[r²SCAN] Sc6Se5S (C2/m): elongation of the equilibrium shape = 1.01, flatness of the equilibrium shape = 1.001, share of the equilibrium shape on its main form of face = 67 %, mean surface energy of the equilibrium shape = 0.60 J/m², formation energy of a 5 nm particle = -1.771 eV per atom, sphericity of the equilibrium shape = 0.81
[r²SCAN] Zr3GeO8 (I-42m): elongation of the equilibrium shape = 1, flatness of the equilibrium shape = 1.12, share of the equilibrium shape on its main form of face = 36 %, mean surface energy of the equilibrium shape = 1.54 J/m², formation energy of a 5 nm particle = -3.137 eV per atom, sphericity of the equilibrium shape = 0.958
[r²SCAN] orthorhombic Ge₂SiO₆ (Ibam) (remark: with most of the surface rearranged): elongation of the equilibrium shape = 1.02, flatness of the equilibrium shape = 1.09, share of the equilibrium shape on its main form of face = 54 %, mean surface energy of the equilibrium shape = 1.033 J/m², formation energy of a 5 nm particle = -2.011 eV per atom, sphericity of the equilibrium shape = 0.88
[r²SCAN] orthorhombic BaZn(CN₂)₂ (Pbca): elongation of the equilibrium shape = 1.36, flatness of the equilibrium shape = 1.07, share of the equilibrium shape on its main form of face = 30 %, mean surface energy of the equilibrium shape = 0.56 J/m², formation energy of a 5 nm particle = -0.512 eV per atom, sphericity of the equilibrium shape = 0.897
[r2SCAN+rVV10] monoclinic Ge₂AsTe₄ (C2/m): elongation of the equilibrium shape = 1.06, flatness of the equilibrium shape = 1.26, share of the equilibrium shape on its main form of face = 24 %, mean surface energy of the equilibrium shape = 0.30 J/m², formation energy of a 5 nm particle = 0.107 eV per atom, sphericity of the equilibrium shape = 0.92
[r2SCAN+rVV10] monoclinic Ca₂GaGeN (P2₁/m): elongation of the equilibrium shape = 1.08, flatness of the equilibrium shape = 1.118, share of the equilibrium shape on its main form of face = 25 %, mean surface energy of the equilibrium shape = 0.94 J/m², formation energy of a 5 nm particle = -0.723 eV per atom, sphericity of the equilibrium shape = 0.91
[r²SCAN] Na2AgF4 (P21/c): elongation of the equilibrium shape = 1.47, flatness of the equilibrium shape = 1.28, share of the equilibrium shape on its main form of face = 37 %, mean surface energy of the equilibrium shape = 0.35 J/m², formation energy of a 5 nm particle = -2.230 eV per atom, sphericity of the equilibrium shape = 0.809
[r²SCAN] monoclinic Fe₅Ni₇ (C2/m): elongation of the equilibrium shape = 1.01, flatness of the equilibrium shape = 1.01, mean surface energy of the equilibrium shape = 2.33 J/m², formation energy of a 5 nm particle = 0.139 eV per atom, sphericity of the equilibrium shape = 0.94